Computed values

compound  space group  theory  result
BeS  R3m  r2SCAN meta-GGA  energy separation ΔE to the next valence band 0.00 eV
hexagonal ZrCu2Zn3  P6_3/mmc, No. 194  r2SCAN meta-GGA  electric field gradient Vzz at Zr -5.25 ×10²¹ V/m²; η of the EFG at Zr 0.00; magnitude of the Zr quadrupole coupling constant 22.3 MHz; highest-frequency Zr NQR line 6.70 MHz; electric field gradient Vzz at Cu -0.18 ×10²¹ V/m²; η of the EFG at Cu 0.00